Computed values

compound	case	theory	remark	transition level above valence band of 4H-SiC (+1/0) [eV]
interstitial H near the interface of nitrided SiO2 on 4H-SiC(11-20)	1.5 Å into the 4H-SiC from interface 2, bonded to 1 N at charge +1, bonded to 2 Si at charge -1	r²SCAN	one site in one model; a metastable level in HSE06; the same calculation in HSE06 missed its lab check	1.42